Computed values

Si(111), with one H on each top Si atom, etch step (*Si)SiH(OH)2 + HCl(g) → *SiH + SiHCl(OH)2(g) (HCl breaking the last Si-Si back bond), 1.15 nm² cell by HSE06-D3(BJ)//r2SCAN+rVV10 with a ωB97M-V cluster correction (remark: not checked against measurements) -> adsorption energy before reaction (negative if bound) -0.27 eV, reaction energy (from the separated reactants to the separated products) -0.84 eV, reaction energy (from the separated reactants to the adsorbed products, before desorption) -1.13 eV, desorption energy of the gaseous product 0.29 eV